Formula & Symmetry & Theory & Result \\
\hline
C$_{16}$H$_{24}$Cl$_{4}$N$_{2}$Pd & C2 & r2SCAN+rVV10 & C 2p PDOS per atom integrated over occupied states 2.9; occupied C 2p band centre relative to the VBM -4.91 eV; Cl 3p PDOS per atom integrated over occupied states 5.5; occupied Cl 3p band centre relative to the VBM -2.14 eV \\
LiNbO3-type FeScO$_{3}$ & - & r2SCAN+U & Fe 3d PDOS per atom integrated over occupied states 5.7; occupied Fe 3d band centre relative to the VBM -5.28 eV; Sc 3d PDOS per atom integrated over occupied states 1.2; occupied Sc 3d band centre relative to the VBM -2.79 eV; O 2p PDOS per atom integrated over occupied states 5.1; occupied O 2p band centre relative to the VBM -2.26 eV \\
V$_{2}$Ga & Cmcm & DFT (r2SCAN) & V 3d PDOS per atom integrated over occupied states 4.0; occupied V 3d band center relative to the Fermi level -1.53 eV; Ga 4s PDOS per atom integrated over occupied states 1.1; occupied Ga 4s band center relative to the Fermi level -7.10 eV; Ga 4p PDOS per atom integrated over occupied states 2.5; occupied Ga 4p band center relative to the Fermi level -3.17 eV \\
AuZnBi & R-3m & r2SCAN+rVV10 & Bi 6p PDOS per atom integrated over occupied states 3.4; occupied Bi 6p band center relative to the Fermi level -2.79 eV \\
La$_{2}$Al$_{2}$Si & Cmcm & DFT (r2SCAN) & La 5d PDOS per atom integrated over occupied states 2.2; occupied La 5d band center relative to the Fermi level -1.66 eV; La 4f PDOS per atom integrated over occupied states 0.1; occupied La 4f band center relative to the Fermi level -1.48 eV; Al 3p PDOS per atom integrated over occupied states 2.2; occupied Al 3p band center relative to the Fermi level -2.37 eV \\
TiIr & Cmcm & DFT (r2SCAN) & Ti 3d PDOS per atom integrated over occupied states 2.8; occupied Ti 3d band center relative to the Fermi level -3.00 eV; Ir 5d PDOS per atom integrated over occupied states 8.0; occupied Ir 5d band center relative to the Fermi level -3.74 eV \\
La$_{2}$Sc$_{2}$O$_{5}$ & Imma & DFT (r2SCAN) & La 5d PDOS per atom integrated over occupied states 1.4; occupied La 5d band center relative to the Fermi level -4.74 eV; La 4f PDOS per atom integrated over occupied states 0.2; occupied La 4f band center relative to the Fermi level -3.62 eV; Sc 3d PDOS per atom integrated over occupied states 1.3; occupied Sc 3d band center relative to the Fermi level -5.30 eV \\
C$_{12}$H$_{16}$N$_{4}$NiO$_{4}$S & C2/c & r2SCAN+rVV10 & C 2p PDOS per atom integrated over occupied states 2.8; occupied C 2p band centre relative to the VBM -5.13 eV; O 2p PDOS per atom integrated over occupied states 4.9; occupied O 2p band centre relative to the VBM -3.98 eV; S 3p PDOS per atom integrated over occupied states 1.2; occupied S 3p band centre relative to the VBM -7.20 eV \\
MoIr2Si3 & Pmc21 & DFT (r2SCAN) & Mo 4d PDOS per atom integrated over occupied states 5.6; occupied Mo 4d band center relative to the Fermi level -2.40 eV; Ir 5d PDOS per atom integrated over occupied states 8.1; occupied Ir 5d band center relative to the Fermi level -3.22 eV; Si 3p PDOS per atom integrated over occupied states 2.6; occupied Si 3p band center relative to the Fermi level -4.05 eV \\
CaY$_{2}$BiO$_{6}$ & R3 & DFT (r2SCAN) & O 2p PDOS per atom integrated over occupied states 5.0; occupied O 2p band centre relative to the VBM -2.51 eV \\
Cs$_{2}$LiCmI$_{6}$ & Fm-3m & r2SCAN+rVV10 & Cs 5p PDOS per atom integrated over occupied states 6.0; occupied Cs 5p band centre relative to the VBM -7.49 eV; occupation number n_6d per Cm atom 2.0; occupation number n_5f per Cm atom 7.2; centre of the filled Cm 5f band with respect to the valence band maximum -2.52 eV; I 5p PDOS per atom integrated over occupied states 5.5 \\
C$_{13}$H$_{10}$NO$_{2}$P & C2 & r2SCAN+rVV10 & O 2p PDOS per atom integrated over occupied states 4.8; occupied O 2p band centre relative to the VBM -2.49 eV; N 2p PDOS per atom integrated over occupied states 4.1; occupied N 2p band centre relative to the VBM -4.83 eV \\